DFT results

- Sc5Ni2Sn in Fmmm, Pd substituting for Ni, 1 in 8: HSE06 DOS near E_F (about ±0.4 eV) 0.688 states/eV per atom
- Mn-Ga-Al compound Mn3Ga2Al2, (100) slab, about 8 Å thick (on the ordered crystal's own axes), with Tl for the outermost Al: HSE06 (remark: doubtful) work function φ 4.29 eV
- monoclinic ordered Hg0.5Zn0.5S0.75Se0.25 in Pm, neutral missing zinc atom (next to 3 S and 1 Se), 32-atom cell: r2SCAN mean radial shift ⟨Δr⟩ of the defect's first neighbours (negative if inward) -0.004 Å, maximum atomic displacement in the host lattice 0.166 Å
- orthorhombic yttrium silver hafnium sulfide (YAgHfS4) in Imma, neutral missing yttrium atom, 28-atom cell, from the pure elements: r2SCAN ΔE_f 9.35 eV